Simulation summary

SrPb2O2Br2 [P-1] by HSE06 => calculated bandgap 3.37 eV
RbK4CuSb2 [R-3m, #166] by r²SCAN => formation energy -0.49 eV/atom
FeRh4AuGa2 [P4/mmm], neutral Rh-on-Ga antisite (next to 4 Fe and 8 Rh), 32-atom cell, from the pure elements by r²SCAN (remark: doubtful: it relaxed to a cell whose proportions differ from the given one's by over 8%) => ΔE_f 2.52 eV
La2Rh4CuSn3 [P-4m2, #115] by r²SCAN => unit cell dimension a 4.367 angstrom, c 10.96 angstrom